According to DFT-PBEsol, tetragonal (P42/nmc) ZrO2 with Al on 12.5% of the cation sites and W on 6.25% of the cation sites (stress-free, one quasi-random Zr26Al4W2O64 cell) (remark: the same calculation in r2SCAN+rVV10 missed its lab check; the tetragonal cell is distorted, and is tetragonal only on average) has a ΔE vs. monoclinic (P2_1/c) of 9.1 meV per formula unit.